Simulation summary

Hf4ZnN2 (P2_1/m), neutral zinc monovacancy, 28 atoms/cell by r2SCAN meta-GGA => average outward displacement of the defect's nearest neighbors -0.112 Å, maximum displacement of a host atom from its unrelaxed position 0.227 Å
Cs2TlTiCl6 (R-3), neutral cesium monovacancy, 30 atoms/cell by r2SCAN meta-GGA => average outward displacement of the defect's nearest neighbors 0.025 Å, maximum displacement of a host atom from its unrelaxed position 0.216 Å
Ag4Cu3 (R-3m), neutral copper monovacancy (next to 12 Cu), 28 atoms/cell by r2SCAN meta-GGA => average outward displacement of the defect's nearest neighbors -0.059 Å, maximum displacement of a host atom from its unrelaxed position 0.119 Å
SrMgLaIn (F-43m), neutral lanthanum on the magnesium site, 32 atoms/cell by DFT (PBEsol) => average outward displacement of the defect's nearest neighbors 0.093 Å, maximum displacement of a host atom from its unrelaxed position 0.243 Å
MnNiZn6 (P4/mmm), neutral zinc monovacancy (site 2 of 2), 32 atoms/cell by r2SCAN meta-GGA => average outward displacement of the defect's nearest neighbors -0.035 Å, maximum displacement of a host atom from its unrelaxed position 0.186 Å
TaPtS2Se2 (P3m1), neutral Pt-on-Ta antisite, 24-atom cell by r2SCAN+rVV10 => average outward displacement of the defect's nearest neighbors -0.026 Å, maximum displacement of a host atom from its unrelaxed position 0.288 Å
RuIn2BiO8 (Cmmm), neutral indium monovacancy, 24 atoms/cell by r2SCAN meta-GGA => average outward displacement of the defect's nearest neighbors 0.095 Å, maximum displacement of a host atom from its unrelaxed position 0.210 Å
Y4RuIr (C2/c), neutral Y vacancy (4-fold site), 24-atom cell by r2SCAN meta-GGA => average outward displacement of the defect's nearest neighbors 0.466 Å, maximum displacement of a host atom from its unrelaxed position 1.831 Å